First-principles data

When BeSi2C2 [R3m] is calculated with DFT (r2SCAN), the V/N is 11.6 A^3/atom. We ran r²SCAN, static, by perturbation theory on triclinic NbTlI3Br2Cl [P1] and found that its static SHG d_max (parallel polarizations) is 146.65 pm/V and its powder-averaged static SHG coefficient is 102.63 pm/V.